Q: What does RPBE//r2SCAN+rVV10 give for the reaction O-SiI3* + H → O-SiI2* + HI (ligand's removal by a hydrogen atom; following O-H* + SiI4 → O-SiI3* + HI; the grafted Si is bonded to one O of the surface) on α-cristobalite SiO2(101) with 4.9 single silanols per nm² (1.63 nm² cell) (remark: not checked against measurements; no saddle was found)?
A: The overall activation energy (maximum energy increase from any state to any later state, including desorption) is 0.00 eV.

Q: What does r2SCAN-D4//ωB97X-D3(BJ) give for F atom elimination from SiHFCl2 upon gas-phase electron capture to leave the SiHCl2⁻ anion (remark: not checked against measurements)?
A: The thermochemical threshold at 0 K is 4.34 eV.

Task: estimate the PBEsol ΔSCF on r2SCAN+rVV10 geometries result for an N atom (bonded to 2 C and Al; one of 3 alike) of intact adsorbed Al(NMe2)3 on Ru(0001), with a quarter layer of O in hcp hollows (2×2) (coverage 0.99 per nm²) (remark: not checked against measurements).
Answer: core-level N 1s binding-energy shift (relative to N bonded to 2 C and Al in gaseous Al(NMe2)3, after adding the adsorbate-free surface's work function) -0.48 eV

Task: estimate the rev-vdW-DF2 result for SiFI3 on Si/Ti-terminated Ti5Si3(0001) (remark: this method missed its lab check; some starts fell apart, so it may be short-lived).
Answer: adsorption energy E_ads (negative = bound) -1.95 eV and formation energy (gas-phase reference states: HF, SiH4, HI, H2) -5.12 eV

Task: estimate the PBE0-D3(BJ)//ωB97X-D3(BJ) result for the gas-phase electron-impact dissociative ionization e + BiF4 → BiF3⁺ + F + 2e (remark: not checked against measurements).
Answer: thermochemical threshold at 0 K 13.36 eV

Task: estimate the r2SCAN+rVV10 result for the etch step CH3Cl(g) → CH3 (on 1 O) + Cl (on 1 Mg) (CH3Cl breaking its C-Cl bond) on clean MgO(100) surface (1.41 nm² cell) (remark: not checked against measurements).
Answer: E_ads of the reactant (negative if bound) -0.40 eV and E_rxn (product minus isolated reactants) -0.38 eV

Q: What does a collision-limit estimate on ωB97M-V//PBE0-D3(BJ) give for the gas-phase reaction Ge(hmds)2 → Ge(hmds) + hmds (hmds: bis(trimethylsilyl)amido) (remark: not checked against measurements)?
A: The log10 of an upper bound on the high-pressure rate constant in s⁻¹ at 200 °C is -15.9, the log10 of an upper bound on the high-pressure rate constant in s⁻¹ at 300 °C is -9.2 and the log10 of an upper bound on the high-pressure rate constant in s⁻¹ at 400 °C is -4.5.

Task: estimate the HSE06 on r2SCAN geometries result for an O atom (bonded to 2 In and 1 Ga; 3.14 Å from the defect) at an O vacancy holding one H (charge -1; as H on metal; the missing O was bonded to 2 Ga and 1 Zn; nearest metals Ga at 1.7 Å, Ga at 1.9 Å, Zn at 2.4 Å, Ga at 2.6 Å and Ga at 3.7 Å) in a-In–Ga–Zn–O with cation ratio In:Ga:Zn = 2:1:1 (remark: such values missed their lab check; a learned potential made the glass; the structure isn't a minimum in HSE06; metals trap two of the electrons, and in HSE06 such forms are almost never as stable as charge +1).
Answer: oxygen-17 quadrupolar coupling C_Q 4.89 MHz

Task: estimate the r2SCAN result for an O vacancy holding one H in amorphous In-Ga oxide (In:Ga = 3:1) (charge -1, with H bonded to In at 1.99 Å, In at 2.09 Å, In at 2.31 Å, and 2.42 Å from the nearest O) (remark: a learned potential made the glass; this method's wavenumbers just missed their lab check).
Answer: highest H vibrational frequency in the harmonic approximation 1237 cm⁻¹ and Bader net charge on hydrogen -0.52 e

Q: What does HSE06-D3(BJ)//r2SCAN+rVV10 give for the reaction SiH3(g) + H* → SiH4(g) (abstraction by a radical) at a surface Si atom at a step's edge on H-passivated Si(001)-(2×1) with nonrebonded SB step edges (4.73 nm² cell) (remark: not checked against measurements; the surface has already gained unpaired spins)?
A: The reactant adsorption energy (negative if bound) is -0.53 eV.

Q: What does ωB97M-V//ωB97X-D3(BJ) give for the gas-phase dissociation Mo(NtBu)2⁻ → Mo(NtBu) + NtBu⁻ (remark: not checked against measurements; far from the other functionals; a ground state's spin is unsure)?
A: The fragmentation energy at 0 K is 5.67 eV.

Task: estimate the ωB97M-V without VV10//ωB97X-D3(BJ) result for gaseous BMe2(O2CH) (name: (formato)dimethylborane).
Answer: dipole moment μ 1.67 D

Q: What does DD-RSH-CAM give for the S_O defect in zincite (ZnO) (remark: this charge state isn't settled)?
A: The nearest-neighbour distance dNN of S (neighbour: O), charge +2 is 1.68 Å, the S dopant offset from the lattice site at q = +2 is 0.48 Å, the nearest-neighbour distance dNN of S (neighbour: Zn), charge 0 is 2.24 Å and the S dopant offset from the lattice site at q = 0 is 0.04 Å.

Task: estimate the transition-state theory on r2SCAN+rVV10 with PBEsol's prefactor result for a single copper adatom at a close-packed step of Rh(100) (remark: this method missed its lab check on barriers; the program warned about an electronic state; the slab's magnetism may be an artefact).
Answer: single-path rate of adatom descent at the step via the hopping mechanism at 25 °C 0.00017 s⁻¹, single-path rate of adatom descent at the step via the hopping mechanism at 100 °C 0.33 s⁻¹, single-path rate of adatom descent at the step via the hopping mechanism at 250 °C 1900 s⁻¹ and single-path rate of adatom descent at the step via the hopping mechanism at 400 °C 220000 s⁻¹

Q: What does r2SCAN ΔSCF on r2SCAN+rVV10 geometries give for a surface Ir atom (bonded to 9 Ir, and to I of the adsorbate; 0.1 Å above the adsorbate-free surface's top heavy atom; one of 2 alike) beside intact adsorbed SiH2I2 on adsorbate-free Ir (111) facet (coverage 0.98 per nm²) (remark: its lab check passed, but had no case like this; at best metastable, as a reacted form is lower)?
A: The Ir 4f7/2 binding energy (referenced to the Fermi level, calibrated to one measured line) is 60.50 eV, the EB(Ir 4f7/2) − EB(substrate Ir 4f7/2) is -0.30 eV, the initial-state contribution to the Ir 4f7/2 core-level shift relative to the substrate peak is -0.35 eV and the Ir 4f7/2 final-state shift vs. the substrate line is 0.05 eV.

Q: What does HSE06 on r2SCAN+rVV10 geometries give for Ta-doped 2H-WSe2 (P63/mmc, 12.5% of W sites substituted, 2.0×10²¹ cm⁻³) (bulk layered crystal, periodic array of neutral dopants, at the undoped r2SCAN+rVV10 lattice, no spin-orbit coupling) (remark: not checked against measurements)?
A: The doping-induced shift of the lowest sublevel of the split Ec (minority spin, ↓) is 0.090 eV, the spectral weight of the lowest level of the split conduction band edge (minority spin) is 79 %, the shift due to doping of the second-lowest minority-spin level arising from the splitting of the conduction band minimum (CBM) is 0.212 eV and the spectral weight of the second-lowest-energy component of the split conduction band minimum in the minority-spin channel is 15 %.

Task: estimate the r2SCAN ΔSCF on r2SCAN+rVV10 geometries result for a C atom (in C2F3O2; bonded to 2 O and C) of reacted CF3COOH (split into C2F3O2 (on Mo) and H (on Mo)) on O(2×1)/Mo(110) with threefold-hollow adsorption at θ_O = 0.5 (coverage 0.89 per nm²) (remark: its lab check passed, but had no case like this; other products may be lower).
Answer: C 1s binding energy (referenced to the Fermi level, calibrated to one measured line) 287.48 eV

Task: estimate the rev-vdW-DF2//r2SCAN+rVV10 result for BuPO3H2 adsorbed on 4H-SiC(0001), with one OH on each top Si atom (coverage 0.56 per nm², intact) (remark: not checked against measurements; an idealized termination).
Answer: adsorption energy (negative if bound) -0.96 eV

Task: estimate the PBEsol result for CaIr2B2 (Fddd) (r2SCAN structure, axes a < b < c).
Answer: specific Sharvin conductance, (111) plane 0.188 ×10¹⁵ S/m²

Q: What does optB88-vdW//r2SCAN+rVV10 give for the reaction O-H* + HfCp(NMe2)3 → O-Hf(C5H5)(NMe2)2* + HNMe2 (HfCp(NMe2)3 = (cyclopentadienyl)tris(dimethylamido)hafnium) at a full inhibitor layer of hexanethiol (bound by HexSH + OH* → C6H13S* + H2O; 4.2 per nm²), less one molecule per cell, on non-crystalline HfO2 with 6.7 surface OH groups per square nanometer (1.19 nm² cell) (remark: not checked against measurements; a surface atom is drawn up, over an unknown barrier; one patch of a glass that a learned potential made)?
A: The E(adsorbed products) − E(separated reactants) is -0.12 eV and the reaction energy from the separated reactants to the separated products is 0.03 eV.

Task: estimate the r2SCAN result for an O atom (bonded to 2 Ga; 3.99 Å from the defect) at an O vacancy holding one H (charge -1; as H on metal; the missing O was bonded to 2 Ga and 2 Zn; nearest metals Ga at 1.4 Å, Ga at 1.7 Å, Ga at 2.1 Å, Ga at 3.0 Å and Ga at 3.6 Å) in amorphous Ga-Zn oxide (Ga:Zn = 5:1) (remark: not checked against measurements; a learned potential made the glass; metals trap two of the electrons, and in HSE06 such forms are almost never as stable as charge +1; without the cell's charged background, about 0.2 eV higher per unit of positive charge; with the core hole its sign may differ).
Answer: O 1s binding energy shift without final-state effects, relative to the O average in the defect-free film -0.90 eV and initial-state contribution to the O 1s binding energy shift, referenced to the same atom with no defect present 0.17 eV

Task: estimate the HSE06 result for missing oxygen atom in amorphous Ga-Zn oxide with an Ga-to-Zn atomic ratio of 1:5 (mean over samples, Fermi level at the conduction band minimum, against ½O2) (remark: a learned potential made the glass; not checked against measurements).
Answer: formation energy E^f[X^q] of the lowest-energy site, q = +2 2.82 eV and formation energy E^f[X^q] of the lowest-energy site, q = 0 2.71 eV

Task: estimate the r2SCAN+rVV10 result for the etch step *NbCl3 + *Cl → NbCl4(g) (the Nb is an adatom, and takes Cl from the terrace) on Nb(110) with a terrace Cl coverage of 4.9 nm⁻² (1.23 nm² cell) (remark: not checked against measurements; the open-shell product is less sure).
Answer: overall energy barrier, desorption included (largest energy rise from any state to any later state) 5.50 eV

Task: estimate the r2SCAN+rVV10 result for wurtzite-type GaN with indium substituted on 4.17% of the cation sites (stress-free, one quasi-random Ga46In2N48 cell) (remark: not checked against measurements).
Answer: clamped static relative permittivity perpendicular to the c axis 9.69 and low-frequency dielectric constant for E ∥ c, clamped cell 10.70

Task: estimate the scalar-relativistic LDA result for a free pair of neutral beryllium and palladium atoms (lowest electronic state found, relative to the separate atoms) (remark: not checked against measurements).
Answer: potential energy of interaction with the atoms 0.4 Å apart 738.5 eV, potential energy of interaction with the atoms 0.45 Å apart 531.2 eV, potential energy of interaction with the atoms 0.5 Å apart 392.0 eV, potential energy of interaction with the atoms 0.6 Å apart 225.8 eV, potential energy of interaction with the atoms 0.7 Å apart 134.4 eV and potential energy of interaction with the atoms 0.8 Å apart 80.05 eV

Q: What does PBEsol on HSE06 geometries give for interstitial H (charge +1; 2.2 Å into the amorphous SiO2 from the interface; nearest its centre are H at 0.0 Å, O at 1.0 Å and O at 2.1 Å) in a stack of monoclinic HfO2(001)/amorphous SiO2 stack (remark: atoms' shifts narrowly missed their lab check; one small model of the interface; includes a wider rearrangement of the stack)?
A: The initial-state Si 2p XPS shift produced by the defect at a single atomic site 3.5 Å from its center is 0.32 eV, the initial-state Si 2p XPS shift produced by the defect at a single atomic site 3.9 Å from its center is 0.35 eV and the initial-state O 1s XPS shift produced by the defect at a single atomic site 3.9 Å from its center is 0.55 eV.

Q: What does r2SCAN-D4//ωB97X-D3(BJ) give for the gas-phase dissociative electron attachment e⁻ + CF2=CH → CF2⁻ + CH (parent molecule: 2,2-difluorovinyl radical) (remark: not checked against measurements)?
A: The thermochemical threshold at 0 K is 4.95 eV.

Task: estimate the LAK on r2SCAN geometries result for an O atom (bonded to 3 In; 2.78 Å from the defect) at an O vacancy holding one H (charge -1; as H on metal; the missing O was bonded to 3 In and 1 Ga; nearest metals Ga at 1.9 Å, In at 2.6 Å, In at 2.7 Å, In at 3.1 Å and Ga at 3.2 Å) in amorphous InGaZnO4 of low density (5.53 g/cm³) (remark: such values missed their lab check; a learned potential made the glass; metals trap two of the electrons, and in HSE06 such forms are almost never as stable as charge +1; includes a lasting rearrangement of the glass).
Answer: oxygen-17 quadrupolar coupling C_Q 4.21 MHz

Q: What does LAK on r2SCAN geometries give for an O atom (bonded to 2 In, 1 Ga and 1 Zn; to 1 In, 1 Ga and 1 Zn without the defect; 2.58 Å from the defect) at an O vacancy holding two H (charge +2; as one H on metal and a hydroxyl; the missing O was bonded to 2 In, 1 Ga and 1 Zn; nearest metals Zn at 2.0 Å, Ga at 2.1 Å, In at 2.5 Å, In at 2.9 Å and Ga at 3.2 Å) in a-In–Ga–Zn–O with cation ratio In:Ga:Zn = 1:2:1 (remark: such values missed their lab check; a learned potential made the glass)?
A: The oxygen-17 quadrupolar coupling C_Q is 1.72 MHz.

Q: What does r2SCAN-D4//ωB97X-D3(BJ) give for the gas-phase reaction AlH(CH3)2 + HCl → AlH(CH3)Cl + CH4?
A: The enthalpy of reaction at 298 K is -173.9 kJ mol⁻¹.

Task: estimate the r2SCAN result for layered hexagonal (held flat) AlN with Mg on 8.33% of the cation sites and Ti on 8.33% of the cation sites (clamped to the wurtzite phase's (0001) plane at -3% biaxial strain, one quasi-random Al40Mg4Ti4N48 cell) (remark: not checked against measurements).
Answer: energy relative to the wz film 568.2 meV per formula unit

Task: estimate the harmonic transition-state theory on RPBE//rev-vdW-DF2 result for the reaction RuCl4* + AlCl3* → AlCl4* + RuCl3* on Al-terminated RuAl(100) (remark: a bond is so stretched that an adsorbate may be little more than its pieces; close to its periodic image, so may depend on the cell's size).
Answer: log₁₀(k_−1/s⁻¹), reverse step, per site with θ = 1 for each reacting adsorbate, T = 300 °C -2.0